DFT results

interstitial F at the coincidence interface of Al3Sc(111) with two sheets of graphene, one solute atom per 0.87 nm², matched at 3:16 surface cells, rotated by 30°, graphene strained by 1.8% and 1.8% by rev-vdW-DF2 (remark: not checked against measurements; an idealized interface, with no sites tried inside the graphene) => minimum segregation energy over all sites, referenced to an interstitial site in bulk Al<sub>3</sub>Sc (negative = attractive) -2.18 eV
interstitial B at the coincidence interface of Al3Sc(111) with N-terminated WC-type TaN(0001), one solute atom per 0.87 nm², matched at 1:4 surface cells, rotated by 0°, TaN strained by -1.6% and -1.6% by GGA-PBEsol (remark: not checked against measurements; an idealized interface, with no sites tried inside the TaN) => minimum segregation energy over all sites, referenced to an interstitial site in bulk Al<sub>3</sub>Sc (negative = attractive) 0.23 eV